Computed values

Q: What does PET-OMat-S (machine-learned potential) give for a neutral Ir-on-Co antisite (site 2 of 2) in Mn2IrCo2PtGa2 (space group P-4m2) (32-atom cell, from the pure elements)?
A: The energy of formation is -0.21 eV.

Q: What does r²SCAN give for ordered Sc2S2.5Se0.5(010) surface (space group C2/m, no. 12) (3.7 Å thick film)?
A: The E_vac − E_VBM is 6.32 eV.

Q: What does HSE12s give for a (0001) surface slab of MoRu2 (thickness ≈ 13 Å, Fe substituted for the outermost Ru)?
A: The magnetization M is 1.13 μ_B/atom.

Q: What does r²SCAN give for HfGa2(100) surface (space group Cmmm, no. 65) (7.9 Å thick film)?
A: The average nearest-neighbor distance is 2.754 angstrom, the film thickness t from the outermost nuclear positions is 6.399 angstrom and the minimum atomic pair distance r_min is 2.705 angstrom.

Q: What does PBEsol give for InGaNSb(100) surface (space group Pmn2_1, no. 31) (7.6 Å thick film)?
A: The E_vac − E_VBM is 4.93 eV.

Q: What does r2SCAN+D3(BJ) give for a neutral Sn vacancy (next to 4 S and 2 Se) in HfSn3S7Se (space group Cm) (24-atom cell, from the pure elements)?
A: The energy of formation is 3.74 eV.

Q: What does PBEsol give for the neutral point defect V_Au in AuGaSe2 (space group Cc, no. 9) (32 atoms per supercell, pure elements as reference)?
A: The energy of formation is 0.68 eV.

Q: What does PBEsol give for the (001) surface of Sc2Ge (space group P4/nmm) (22.3 Å film)?
A: The average DOS within approximately ±0.2 eV of the Fermi level is 0.731 states/eV per atom.

Q: What does HSE06 give for Cu2ZnSiSSe3 (space group P1, no. 1)?
A: The calculated largest energy gap near the Fermi level is 1.786 eV and the calculated gap between the highest occupied and lowest unoccupied levels is 1.786 eV.

Task: estimate the PBEsol result for the neutral point defect La_Sr in SrLa2InN (space group P4/mmm, no. 123) (supercell of 30 atoms).
Answer: average DOS within approximately ±0.4 eV of the Fermi level 0.615 states/eV per atom

Q: What does HSE06 give for a neutral H interstitial in CaNi4Al8 (space group C2/m) (26-atom cell)?
A: The average DOS within approximately ±0.4 eV of the Fermi level is 0.231 states/eV per atom.

Q: What does r²SCAN give for VWCr2(110) surface (space group Fm-3m, no. 225) (6.2 Å thick film)?
A: The work function φ is 4.87 eV.